DFT results

Q: What does GGA-PBEsol give for Na₂LiTaS₄ in P4̄2m (-2% uniaxial strain along [100])?
A: The volume is 35.0 Å³ per atom.

Q: What does vdW-DF2 give for Zr3NiO in Cmcm (+2% biaxial strain in the (001) plane)?
A: The volume is 17.6 Å³ per atom.